Calculated properties

DFT (r2SCAN) run on Ga2SrGeSiO8 [P21/c] finished: crystal density = 4.09 g cm⁻³, energy above the lowest-energy combination of other phases = 0 meV/atom, atomisation energy per atom = 5.48 eV atom⁻¹
r²SCAN+U+rVV10 run on MoK2Br6 [P4/mnc] finished: highest magnetic moment on any atom = 1.64 μ_B, J_s = 0.00 T, min(E_non-FM) − E_FM = -3 meV per magnetic atom
DFT (PBEsol) run on CrSc3N [P-1] finished: crystal density = 4.03 g cm⁻³, energy above the lowest-energy combination of other phases = 240 meV/atom, DOS at E_F = 0.90 per eV per atom
PBE0 run on OsMg2TlO6 [C2] finished: formation enthalpy = -1.61 eV atom⁻¹
r²SCAN+rVV10 run on Mg5Be7As8 [P3m1] finished: computed energy gap = 0.92 eV
DFT (r2SCAN) run on Lu3Be2Si3 [Cmcm] finished: elastic shear modulus = 70.5 GPa, Young's modulus of elasticity = 170 GPa
r²SCAN+rVV10 run on MnGaAlTe3Se [Pmn21] finished: elastic shear modulus = 18 GPa, Young's modulus of elasticity = 45 GPa
DFT (r2SCAN) run on CrRhAs [P-62m] finished: bulk modulus B_0 = 161 GPa
DFT (r2SCAN) run on VO [Pmmn] finished: crystal density = 5.72 g cm⁻³, energy above the lowest-energy combination of other phases = 35 meV/atom, atomisation energy per atom = 5.98 eV atom⁻¹; vs expt.: VO (Fm-3m): density 5.76 g/cm³ (288 to 298 K), cohesive energy 1195 kJ/mol (heats of formation)
hybrid DFT (HSE06) run on ordered In0.375Al0.625As [C2] finished: formation enthalpy = -0.51 eV atom⁻¹
r²SCANh run on RuTi4La5O18 [R3] finished: V/N = 12.4 Å³ per atom
DFT (r2SCAN) run on InMgSiN3 [Cc] finished: crystal density = 4.80 g cm⁻³, energy above the lowest-energy combination of other phases = 26 meV/atom, atomisation energy per atom = 4.78 eV atom⁻¹
DFT (r2SCAN) run on Be19Rh40Si21 [I4/m] finished: occupied Rh d-band center = -4.12 eV
r²SCAN+rVV10 run on TiRhS3 [P1] finished: crystal density = 4.87 g cm⁻³, energy above the lowest-energy combination of other phases = 28 meV/atom, atomisation energy per atom = 5.13 eV atom⁻¹, DOS at E_F = 0.42 per eV per atom
r²SCAN+U run on Mo10MgAg6O33 [P1] finished: magnetization M = 0.00 μB per atom
the RPA on formation and cohesion (on r²SCAN's orbitals) run on Sc3Li2AsS4 [R-3m] (remark: from grey As) finished: ΔE_f^RPA = -1.82 eV atom⁻¹
r²SCAN+rVV10 run on Al3CdSb5 [P21] finished: computed minimum direct energy gap = 1.11 eV
r²SCAN+U+rVV10 run on ScSiF7 [Imma] finished: V/N = 13.0 Å³ per atom
r²SCAN+rVV10 run on ZrRhTe4 [P21/m] finished: formation enthalpy = -0.65 eV atom⁻¹
r²SCAN+rVV10 run on BeSn2N2 [P21] finished: V/N = 14.9 Å³ per atom
r²SCAN+U run on Zn2Fe7O12 [C2/m] finished: elastic shear modulus = 70 GPa, Young's modulus of elasticity = 187 GPa
DFT (r2SCAN) run on Ti2CoY2N5 [C2/m] (remark: the magnetic order is undecided) finished: magnetization M = 0.00 μB per atom
DFT (r2SCAN) run on AlIrSi [Pnma] finished: V/N = 15.8 Å³ per atom
HSEsol run on CaIn4I6 [P4/mnc] finished: magnetization M = 0.00 μB per atom